Task: estimate the optB88-vdW//rev-vdW-DF2 result for the surface reaction Al(C2H5)3Cl_ads → Al(C2H5)3_ads + Cl_ads on NiAl(110), Al/Ni termination (remark: this method puts whole depositions too far uphill).
Answer: ΔE of reaction with adsorbates at infinite separation -0.04 eV

Q: What does RPBE give for SiH3Cl adsorbed on Ru(0001), with a quarter layer of O in hcp hollows (2×2) (coverage 0.99 per nm², intact) (remark: not checked against measurements; at best metastable, as a reacted form is lower in r2SCAN+rVV10)?
A: The E_ads (negative for stable adsorption) is -0.03 eV.

Q: What does PBEsol on rescaled r²SCAN geometries give for a free-standing wire, 0.98 nm across and running along [111], of elemental silver (Fm-3m, #225) (temperature 300 K, axial current flow, 31 atoms in the 1D unit cell) (remark: not checked against measurements)?
A: The Sharvin conductance is 5.53 G₀, the ballistic electrical conductance divided by cross-section area is 0.583 ×10¹⁵ S/m², the per-area ballistic conductance ratio (G/A)/(G/A)_bulk is 0.662 and the bulk-normalized conductivity (CRTA, same τ as bulk) is 0.350.

Task: estimate the rev-vdW-DF2 result for the reaction cyclo[C(CH2CH3)CH2CH2CHCHCH]* → cyclo[C(CH2CH3)CH2CHCHCHCH]* + H* on Mo(111) (remark: not checked against measurements).
Answer: ΔE of reaction with adsorbates at infinite separation -0.21 eV

Q: What does r²SCAN+rVV10 give for a surface Al atom (bonded to 3 O, and to C of the adsorbate; 0.7 Å above the adsorbate-free surface's top heavy atom) beside reacted SiMe3F (split into C2H6FSi (on Al and O) and CH3 (on Al)) on bare (0001) surface of α-Al2O3 (adsorbed at an areal density of 0.73/nm²) (remark: other products may be lower)?
A: The d_min(Al–O) is 1.73 Å, the maximum bond distance r_max(Al–O) is 1.93 Å and the surface–adsorbate Al–C bond length is 1.97 Å.

Task: estimate the ωB97X-D3(BJ) result for the product complex of the gas-phase ligand exchange RhCl3 + Zn(C2H5)2 → Rh(C2H5)Cl2 + Zn(C2H5)Cl (singlet) (remark: a ground state's spin is unsure).
Answer: ΔS(298 K, 1 bar) relative to separated reactants -191.2 J/(mol K)

Task: estimate the r²SCAN+rVV10 result for CO2 adsorbed on AlN(0001), with NH2 on three in four of the top Al atoms and NH3 on the rest (coverage 1.00 per nm², intact) (remark: the slab has an unscreened polarization field; at best metastable, as a reacted form is lower in r2SCAN+rVV10).
Answer: Q_Bader(adsorbate), net -0.02 e and adsorption-induced change in vacuum level, ΔE_vac 0.04 eV

Q: What does r²SCAN+rVV10 give for ZrO2 in space group Pca2₁ (No. 29) ((001) growth plane, +1% biaxial strain)?
A: The volumetric mass density is 5.953 g/cm3 and the effective infrared-active mode frequency is 297 cm⁻¹.

Q: What does LAK on r²SCAN geometries give for an O atom (bonded to 2 In and 2 Zn; 2.78 Å from the defect) at an O vacancy (charge 0; the missing O was bonded to 4 In; nearest metals In at 1.5 Å, In at 2.1 Å, In at 2.2 Å, In at 2.6 Å and Zn at 3.7 Å) in amorphous In-Ga-Zn-O (In:Ga:Zn = 5:1:6) (remark: such values missed their lab check; a learned potential made the glass)?
A: The C_Q(¹⁷O) is 1.97 MHz.

Q: What does PBEsol + non-self-consistent spin-orbit coupling on rescaled r²SCAN geometries give for a free-standing wire, 0.63 nm across and running along [2-1-10], of osmium (P63/mmc, #194) (temperature 300 K, axial current flow, 6 atoms in the 1D unit cell) (remark: not checked against measurements)?
A: The Sharvin conductance is 6.16 G₀, the ballistic electrical conductance divided by cross-section area is 1.56 ×10¹⁵ S/m², the per-area ballistic conductance ratio (G/A)/(G/A)_bulk is 1.39 and the bulk-normalized conductivity (CRTA, same τ as bulk) is 0.536.

Q: What does ωB97M-V//ωB97X-D3(BJ) give for gaseous Si(nPr)Cl3 (name: trichloro(propyl)silane)?
A: The C 2p AO contribution to the ionized MO (vertical ionization) is 50 %, the Cl 3p AO contribution to the ionized MO (vertical ionization) is 36 %, the H 1s AO contribution to the ionized MO (vertical ionization) is 6 % and the root-mean-square orbital radius r_rms of the electron removed by vertical ionization is 2.3 Å.

Q: What does r²SCAN + T-matrix and Boltzmann transport give for interstitial H in monoclinic HfO2 (P21/c) (charge -1, no free-carrier scattering, 1e20 defects/cm³) (remark: this method missed its lab check on dopants that give free carriers; the defect's scattering is probably a little low; the host's anharmonic force constants fit less well than usual)?
A: The average inverse relaxation time for phonon-defect scattering at 1.5 THz is 2.5 ns⁻¹, the average inverse relaxation time for phonon-defect scattering at 2 THz is 14 ns⁻¹, the average inverse relaxation time for phonon-defect scattering at 3 THz is 38 ns⁻¹, the average inverse relaxation time for phonon-defect scattering at 4 THz is 42 ns⁻¹, the average inverse relaxation time for phonon-defect scattering at 6 THz is 60 ns⁻¹ and the average inverse relaxation time for phonon-defect scattering at 8 THz is 88 ns⁻¹.

Task: estimate the r²SCAN+rVV10 result for SiH2Br2/α-cristobalite SiO2(101), single-silanol density 4.9 nm⁻² (adsorbed without dissociation, 0.61/nm²) (remark: this method missed its lab check).
Answer: E_ads (negative for stable adsorption) -0.46 eV

Q: What does harmonic transition-state theory on r²SCAN+rVV10//rev-vdW-DF2 give for the dissociation of adsorbed AlH2F into adsorbed AlHF and H on W(110) (remark: the same calculation in rev-vdW-DF2 missed its lab check on barriers; no saddle, as the path falls straight to the products)?
A: The log10 of the rate constant of the forward reaction in s⁻¹ at 200 °C is 13.0, the log10 of the rate constant of the forward reaction in s⁻¹ at 300 °C is 13.1, the log10 of the rate constant of the forward reaction in s⁻¹ at 400 °C is 13.1, the log10 kb (s⁻¹ per site, unit coverages) at 300 °C is 11.2 and the log10 of the reaction probability per gas-surface collision at 300 °C is 0.0.

Q: What does dielectric-dependent range-separated hybrid r²SCAN give for Nb on Mo's site in free-standing monolayer MoS2 (2H) under 2% biaxial compression?
A: The preferred charge state when the Fermi level lies at the middle of the band gap is -1 e, the most positive stable charge state is 0.00 e and the most negative thermodynamically stable charge is -1 e.

Task: estimate the PBE0-D3(BJ)//ωB97X-D3(BJ) result for the gas-phase ion-pair formation e⁻ + SiMe3(tBu) → SiMe3⁻ + tBu⁺ + e⁻ (remark: not checked against measurements).
Answer: thermochemical threshold Eth(0 K) 9.30 eV